Simulation summary

r²SCAN+rVV10 gives a free-standing (100) film of 8 cation layers cut from rock salt (Fm-3m) MgO (2×2 cell, with 2 HCl taken up on each face per 35 Å² cell) (remark: not checked against measurements) a surface stress along the cell's 5.92 Å edge (positive if tensile) of 0.88 N/m, a surface stress perpendicular to the cell's 5.92 Å edge (positive if tensile) of 1.18 N/m and a magnitude of the shear surface stress along the cell's 5.92 Å edge of 0.08 N/m.